optB88-vdW//r2SCAN+rVV10 gives the reaction O-H* + Hf(MeCp)2Me2 → O-Hf(MeCp)Me2* + MeCpH (Hf(MeCp)2Me2 = dimethylbis(methylcyclopentadienyl)hafnium) at a full inhibitor layer of (dimethylamino)trimethylsilane (bound by SiMe3(NMe2) + H* → SiC3H9* + C2H7N; 2.5 per nm²) on amorphous HfO2 with 6.7 OH/nm² (1.19 nm² cell) (remark: not checked against measurements; from a constrained structure, not a true saddle; one patch of a glass that a learned potential made) a transition-state energy relative to the separated reactants of 2.78 eV, an activation barrier relative to the adsorbed state of 3.80 eV and a ΔE_TS = E_TS(with inhibitor) − E_TS(without inhibitor), best site on each surface of 2.99 eV.
HSE06-D3(BJ)//r2SCAN+rVV10 predicts that the reaction O-[C4H12NSi]* + Hf(MeCp)2Me(OMe) → O-Hf(MeCp)2(OMe)* + [C4H12NSi]Me (Hf(MeCp)2Me(OMe) = methoxo(methyl)bis(methylcyclopentadienyl)hafnium) at a full inhibitor layer of bis(dimethylamino)dimethylsilane (bound by SiMe2(NMe2)2 + H* → SiC4H12N* + C2H7N; 2.1 per nm²), less one molecule per cell, on amorphous SiO2 with 4.1 OH/nm² (1.45 nm² cell) (remark: not checked against measurements; a higher saddle may lie on the way; from a constrained structure, not a true saddle; one patch of a glass that a learned potential made; the reference layer relaxed to a lower form; the slab has a lower form) has a transition-state energy relative to the separated reactants of 2.07 eV and an activation barrier relative to the adsorbed state of 3.10 eV.
r2SCAN+rVV10 gives the reaction Hf(NEtMe)4 → C12H31HfN4* + H* (by C-H scission; Hf(NEtMe)4 = tetrakis(ethylmethylamido)hafnium) at a full inhibitor layer of acetylacetone (enol) (bound by Hacac → C5H7O2* + ½ H2; 2.7 per nm²) on clean (110) surface of tungsten (1.48 nm² cell) (remark: not checked against measurements) a transition-state energy relative to the separated reactants of 1.18 eV, an activation barrier relative to the adsorbed state of 2.08 eV and a ΔE_TS = E_TS(with inhibitor) − E_TS(without inhibitor), best site on each surface of 4.59 eV.
rev-vdW-DF2//r2SCAN+rVV10 predicts that the reaction RuO4 → RuO3* + O* at a full inhibitor layer of benzotriazole (bound by benzotriazole → C6H5N3*; 1.9 per nm²) on bare Ru(0001) (1.57 nm² cell) (remark: not checked against measurements; from a constrained structure, not a true saddle; its electronic state is in doubt) has a transition-state energy relative to the separated reactants of -4.14 eV and a ΔE_TS = E_TS(with inhibitor) − E_TS(without inhibitor), best site on each surface of 0.40 eV.
r2SCAN+rVV10 predicts that the reaction [C5H4N]* + Ru(chd)(CO)3 → [C5H4N]Ru(chd)(CO)2* + CO (Ru(chd)(CO)3 = tricarbonyl(1,3-cyclohexadiene)ruthenium) at a full inhibitor layer of pyridine (bound by pyridine → C5H4N* + ½ H2; 4.5 per nm²), less one molecule per cell, on clean TiN(100) surface (1.78 nm² cell) (remark: not checked against measurements; a spectator ligand has slipped on or left its metal; from a constrained structure, not a true saddle; other bonds change too) has a transition-state energy relative to the separated reactants of 2.00 eV and an activation barrier relative to the adsorbed state of 2.57 eV.
r2SCAN+rVV10 gives the reaction [C6H13S]* + MoO2Cl2 → Cl* + [C6H13S]MoO2Cl at a full inhibitor layer of hexanethiol (bound by HexSH + OH* → C6H13S* + H2O; 4.5 per nm²) on amorphous Al2O3 with 7.2 OH/nm² (1.11 nm² cell) (remark: not checked against measurements; from a constrained structure, not a true saddle; one patch of a glass that a learned potential made; the slab has a lower form) a transition-state energy relative to the separated reactants of -0.12 eV and an activation barrier relative to the adsorbed state of 0.41 eV.
r2SCAN+rVV10 predicts that the reaction Mo(MeCp)(CO)2(NO) → O* + C8H7MoNO2* (Mo(MeCp)(CO)2(NO) = dicarbonyl(methylcyclopentadienyl)(nitrosyl)molybdenum) at a full inhibitor layer of bis(dimethylamino)dimethylsilane (bound by SiMe2(NMe2)2 → SiC6H17N2* + ½ H2; 2.0 per nm²) on bare Mo(110) (1.54 nm² cell) (remark: not checked against measurements; from a constrained structure, not a true saddle; the inhibitors move aside, over an unknown barrier; the top may be a constrained point on the way into the layer) has a transition-state energy relative to the separated reactants of -0.28 eV and a ΔE_TS = E_TS(with inhibitor) − E_TS(without inhibitor), best site on each surface of 6.50 eV.
r2SCAN+rVV10 predicts that the reaction [C2H3O2]* + Ru(cymene)(chd) → [C2H3O2]Ru(cymene)* + chd (Ru(cymene)(chd) = (1,3-cyclohexadiene)(p-cymene)ruthenium) at a full inhibitor layer of acetic acid (bound by AcOH + NH2* → C2H3O2* + NH3; 4.3 per nm²) on amorphous Si3N4 with 4.3 NH2 and 4.3 NH per nm² (1.16 nm² cell) (remark: not checked against measurements; from a constrained structure, not a true saddle; its edge-sharing tetrahedra may be unusually reactive; one patch of a glass that a learned potential made; the slab has a lower form; the true top may be higher) has a transition-state energy relative to the separated reactants of 2.60 eV and an activation barrier relative to the adsorbed state of 3.55 eV.
optB88-vdW//r2SCAN+rVV10 gives the reaction SiMe2(NMe2)2 → SiMe2(NMe2)* + NMe2* (SiMe2(NMe2)2 = bis(dimethylamino)dimethylsilane) on a-MoO3 with 4.1 OH/nm² (Mo native oxide model) (1.46 nm² cell) (remark: r2SCAN+rVV10 missed its lab check on barriers; a structure isn't fully relaxed; one patch of a glass that a learned potential made) a transition-state energy relative to the separated reactants of -0.19 eV.
r2SCAN+rVV10 gives the reaction SiH3(NiPr2) → C6H16NSi* + H* (by C-H scission; SiH3(NiPr2) = (diisopropylamino)silane) at a full inhibitor layer of aniline (bound by aniline → C6H6N* + ½ H2; 5.4 per nm²), less one molecule per cell, on clean (111) surface of copper (1.48 nm² cell) (remark: not checked against measurements) a transition-state energy relative to the separated reactants of 2.16 eV, an activation barrier relative to the adsorbed state of 2.55 eV, a ΔE_TS = E_TS(with inhibitor) − E_TS(without inhibitor), best site on each surface of 2.31 eV and an E(adsorbed products) − E(separated reactants) of 1.86 eV.
PBE0-D3(BJ) on r2SCAN+rVV10 geometries predicts that the reaction Si-O + H2 → Si-H + H-O of one molecule with one Si-O bond in amorphous HfSiO4 (at one 1.65 Å bond picked as typical, with the attacked Si bonded to 4 O, and the leaving O to 1 Si and 2 Hf at angles of 95° and 127° to the bond) (remark: barely checked against measurements; a learned potential made the glass; other bonds change too; probably about 0.2 eV too low, to judge by coupled cluster on molecules; the search is unsure in glasses with a metal; a higher saddle may lie on the way) has a transition state energy E_TS (referenced to the free gas and pristine glass) of 2.55 eV and a transition-state energy above the molecule's lowest state beside the bond of 2.66 eV.